Crystal; Space group; Theory; Calculated bandgap [eV]
La6CS5; C2/m, No. 12; r2SCAN; 0.00
KCoI3; P63/mmc, No. 194; HSE06; 2.77
Cs2NaIF6; P-1, No. 2; HSE06; 4.93
Li2Ba3TaO6; P-3m1, No. 164; HSE06; 0.00
Ba2SrCaAu; P4/mmm, No. 123; r2SCAN; 0.00
PdTeO4; C2/c; HSE06; 2.42
C16H32In2N4; P-1, No. 2; r2SCAN+rVV10; 4.26
TaSeBr; C2/m; HSE06; 0.00
Li2SrPbCl6; R3, No. 146; HSE06; 4.89
Ca10V6O25; P-6, No. 174; HSE06; 3.77
ordered K0.5Li0.5InO2; Cmcm, No. 63; HSE06; 2.58
Rb2Cr2O7; P-1, No. 2; r2SCAN; 2.98